Calculated properties

Task: estimate the r2SCAN meta-GGA result for a (01-12)-oriented surface of strontium magnesium platinum oxide Sr3MgPtO6 (#167) (outermost layer O, subsurface SrMg, from the bulk band edges).
Answer: electron affinity 1.19 eV

Q: What does HSE06 hybrid DFT give for a (110)-oriented surface of Ge7Si25 (#1) (outermost layer Ge2Si6, subsurface 8 Si, from the bulk band edges)?
A: The electron affinity is 4.07 eV.

Q: What does r2SCAN+rVV10 give for the (102) surface of MgZnTe2 (I-42d) (ending in Te over Mg2Zn2Te2, from the bulk band edges)?
A: The electron affinity is 3.31 eV.

Q: What does HSE06 hybrid DFT give for a (0001)-oriented surface of barium nickel ruthenium oxide Ba3NiRu2O9 (#194) (outermost layer half a plane of Ni, subsurface BaO3, from the bulk band edges)?
A: The electron affinity is 2.97 eV.

Q: What does r2SCAN+U give for a (010)-oriented surface of MnLiPO4 (#63) (outermost layer half a plane of O, subsurface Li, from the bulk band edges)?
A: The electron affinity is 2.78 eV.

Q: What does r2SCAN meta-GGA give for a (001)-oriented surface of BaSi2O4(OH)2·2H2O (#14) (outermost layer H (out of O3H), subsurface O (out of SiOH), H, SiH (out of SiOH), H, 3 O (out of O3H) and BaO, from the bulk band edges)?
A: The electron affinity is 1.35 eV.

Q: What does HSE06 hybrid DFT give for a (001)-oriented surface of stannite-type SnMgCu2S4 (outermost layer half a plane of Cu, subsurface 2 S, from the bulk band edges)?
A: The electron affinity is 4.15 eV.

Task: estimate the HSE06 hybrid DFT result for the (10-11) surface of CsMnI3 (P63/mmc) (ending in half a plane of I over Mn, from the bulk band edges).
Answer: electron affinity 3.14 eV

Task: estimate the HSE06 hybrid DFT result for the (010) surface of AgMgNiF6 (C2/c) (ending in Mg over 2 F and NiF2, from the bulk band edges).
Answer: electron affinity 5.74 eV

Task: estimate the r2SCAN meta-GGA result for a (0001)-oriented surface of rhombohedral Al4C3 (outermost layer Al, subsurface C, from the bulk band edges).
Answer: electron affinity 2.44 eV

Task: estimate the HSE06 hybrid DFT result for a (11-1)-oriented surface of LiSr2AlC4N8 (#15) (outermost layer 2 Sr, subsurface N, from the bulk band edges).
Answer: electron affinity 0.77 eV

Q: What does HSE06 hybrid DFT give for the (10-11) surface of NaSr3SbO6 (R-3c) (ending in half a plane of NaSr over O, from the bulk band edges)?
A: The electron affinity is 0.46 eV.

Q: What does HSE06 hybrid DFT give for a (11-20)-oriented surface of zinc aluminum oxide ZnAl10O16 (#160) (outermost layer half a plane of Al4O8, subsurface ZnAl6O8, from the bulk band edges)?
A: The electron affinity is 1.78 eV.

Q: What does HSE06 hybrid DFT give for a (001)-oriented surface of SrFe2P4O14 (#2) (outermost layer half a plane of SrFe, subsurface O, from the bulk band edges)?
A: The electron affinity is 3.37 eV.

Q: What does r2SCAN+U give for a (001)-oriented surface of calcium scandium molybdenum oxide Ca2ScMoO6 (#14) (outermost layer Ca2O2, subsurface 2 O, from the bulk band edges)?
A: The electron affinity is 2.30 eV.

Q: What does r2SCAN meta-GGA give for a (101)-oriented surface of potassium lead oxide K6Pb2O5 (#2) (outermost layer KPbO, subsurface O, from the bulk band edges)?
A: The electron affinity is 1.14 eV.

Task: estimate the r2SCAN meta-GGA result for a (101)-oriented surface of Cd2GeAs4 (#62) (outermost layer 2 Cd, subsurface As, from the bulk band edges).
Answer: electron affinity 4.07 eV

Q: What does r2SCAN+rVV10 give for a (100)-oriented surface of CsOH·3H2O (#14) (outermost layer Cs, subsurface O, from the bulk band edges)?
A: The electron affinity is 0.45 eV.

Q: What does r2SCAN meta-GGA give for a (101)-oriented surface of YOF (#62) (outermost layer Y, subsurface F, from the bulk band edges)?
A: The electron affinity is 0.42 eV.

Q: What does r2SCAN+rVV10 give for a (100)-oriented surface of C10H8CoN6O4S2 (#2) (outermost layer 2 H (out of CH2O), subsurface S and 2 C, from the bulk band edges)?
A: The electron affinity is 4.57 eV.

Task: estimate the HSE06 hybrid DFT result for a (101)-oriented surface of chalcopyrite-ordered Ga2SbAs (outermost layer half a plane of Ga, subsurface Sb, from the bulk band edges).
Answer: electron affinity 3.90 eV

Task: estimate the HSE06 hybrid DFT result for a (111)-oriented surface of magnesium scandium oxide MgSc2O4 (#227) (outermost layer half a plane of Sc, subsurface Mg, from the bulk band edges).
Answer: electron affinity -0.50 eV

Q: What does r2SCAN meta-GGA give for the (0001) surface of Ba(ClO4)2·3H2O (P63/m) (ending in O over 3 O, from the bulk band edges)?
A: The electron affinity is 1.73 eV.

Task: estimate the HSE06 hybrid DFT result for a (100)-oriented surface of barium gold scandium telluride BaAuScTe3 (#11) (outermost layer Au, subsurface Te, from the bulk band edges).
Answer: electron affinity 3.66 eV